GaAuSiO5 (Pmma) was studied in r2SCAN+rVV10, where its density ρ equals 6.31 g/cm^3, its energy relative to competing phases equals 74 meV atom⁻¹ and its energy of cohesion equals 5.04 eV/atom.
NbPTe3Se (C2/c) was studied in r2SCAN+rVV10, where its density ρ equals 6.21 g/cm^3, its energy relative to competing phases equals 102 meV atom⁻¹, its energy of cohesion equals 3.77 eV/atom and its electronic DOS g(E_F) equals 0.40 per eV per atom.
Within r2SCAN meta-GGA, GaFeMg (Cmcm) is found to have a density ρ of 5.37 g/cm^3, an energy relative to competing phases of 27 meV atom⁻¹, an energy of cohesion of 3.19 eV/atom and an electronic DOS g(E_F) of 0.36 per eV per atom.
IrCu3O5 (P-1) was studied in r2SCAN meta-GGA, where its density ρ equals 7.72 g/cm^3, its energy relative to competing phases equals 198 meV atom⁻¹ and its energy of cohesion equals 4.30 eV/atom.
Within r2SCAN meta-GGA, Al6Fe4MnCd4S20 (I-42m) is found to have a density ρ of 3.28 g/cm^3, an energy relative to competing phases of 39 meV atom⁻¹ and an energy of cohesion of 3.98 eV/atom.
Within r2SCAN meta-GGA, CaNF (P-1) is found to have a density ρ of 2.94 g/cm^3, an energy relative to competing phases of 90 meV atom⁻¹ and an energy of cohesion of 4.94 eV/atom.
Within r2SCAN meta-GGA, GaAs3Se2 (Pm) is found to have a density ρ of 4.82 g/cm^3, an energy of cohesion of 2.82 eV/atom and an electronic DOS g(E_F) of 0.141 per eV per atom.
VZrTe4 (Pnma) was studied in r2SCAN+rVV10, where its density ρ equals 6.43 g/cm^3, its energy relative to competing phases equals 117 meV atom⁻¹, its energy of cohesion equals 4.17 eV/atom and its electronic DOS g(E_F) equals 0.52 per eV per atom.
Within r2SCAN meta-GGA, CuPtFeCrW4 (P21/m) is found to have a density ρ of 15.52 g/cm^3, an energy relative to competing phases of 117 meV atom⁻¹, an energy of cohesion of 6.20 eV/atom and an electronic DOS g(E_F) of 0.53 per eV per atom.
Within r2SCAN+rVV10, Sc7As3S6 (P-31m) is found to have a density ρ of 3.64 g/cm^3, an energy of cohesion of 5.54 eV/atom and an electronic DOS g(E_F) of 0.021 per eV per atom.
Within r2SCAN+rVV10, Sr2MnAuTe2F3 (R-3m) is found to have a density ρ of 6.18 g/cm^3, an energy relative to competing phases of 94 meV atom⁻¹ and an energy of cohesion of 4.50 eV/atom.
Within r2SCAN meta-GGA, TiFeNiAl (F-43m) is found to have a density ρ of 6.29 g/cm^3, an energy relative to competing phases of -4 meV atom⁻¹, an energy of cohesion of 4.88 eV/atom and an electronic DOS g(E_F) of 0.41 per eV per atom.
In3Ir12TaB2 (R3m) was studied in r2SCAN meta-GGA, where its density ρ equals 18.21 g/cm^3, its energy of cohesion equals 6.59 eV/atom and its electronic DOS g(E_F) equals 0.36 per eV per atom.
Fe7Nb2Hf4 (R-3m) was studied in r2SCAN meta-GGA, where its density ρ equals 10.78 g/cm^3, its energy relative to competing phases equals 61 meV atom⁻¹, its energy of cohesion equals 5.61 eV/atom and its electronic DOS g(E_F) equals 0.56 per eV per atom.
CrFe2NiO6 (R3) was studied in r2SCAN meta-GGA, where its density ρ equals 5.48 g/cm^3, its energy relative to competing phases equals 58 meV atom⁻¹, its energy of cohesion equals 5.14 eV/atom and its electronic DOS g(E_F) equals 0.44 per eV per atom.
Th2CuAgN2Te2 (P-4m2) was studied in r2SCAN meta-GGA, where its density ρ equals 8.95 g/cm^3 and its energy of cohesion equals 5.40 eV/atom.
Ta4Ba2Se3S5 (Pm) was studied in r2SCAN+rVV10, where its density ρ equals 7.13 g/cm^3, its energy relative to competing phases equals 115 meV atom⁻¹, its energy of cohesion equals 5.81 eV/atom and its electronic DOS g(E_F) equals 0.08 per eV per atom.
Al3Fe5MoHf (C2/m) was studied in r2SCAN meta-GGA, where its density ρ equals 7.84 g/cm^3, its energy relative to competing phases equals 116 meV atom⁻¹, its energy of cohesion equals 4.77 eV/atom and its electronic DOS g(E_F) equals 0.63 per eV per atom.
When VO2 (P21/c) is measured, the density is 4.65 g/cm³ (specific gravity). Within r2SCAN+U, VO2 (I-4) is found to have a density ρ of 2.01 g/cm^3.
Within r2SCAN+rVV10, Be3Sb2P4 (P21/m) is found to have a density ρ of 3.75 g/cm^3, an energy relative to competing phases of 67 meV atom⁻¹, an energy of cohesion of 3.72 eV/atom and an electronic DOS g(E_F) of 0.05 per eV per atom.
When FeLa2S4 (monoclinic superstructure) is measured, the density is 4.98 g/cm³ (X-ray density, X-ray diffraction). Within r2SCAN+rVV10, FeLa2S4 (P-1) is found to have a density ρ of 4.61 g/cm^3, an energy relative to competing phases of 57 meV atom⁻¹ and an energy of cohesion of 5.58 eV/atom.
Within r2SCAN+rVV10, Mg2Fe2Se5 (C2) is found to have a density ρ of 4.08 g/cm^3, an energy relative to competing phases of 94 meV atom⁻¹ and an energy of cohesion of 3.77 eV/atom.
ordered Rb0.6Li0.4I (Pnma) was studied in r2SCAN meta-GGA, where its density ρ equals 3.61 g/cm^3, its energy relative to competing phases equals 42 meV atom⁻¹ and its energy of cohesion equals 2.72 eV/atom.
Within r2SCAN meta-GGA, Sc4Ni18Si13 (C2/m) (no spin) is found to have a density ρ of 6.13 g/cm^3, an energy of cohesion of 5.26 eV/atom and an electronic DOS g(E_F) of 0.422 per eV per atom.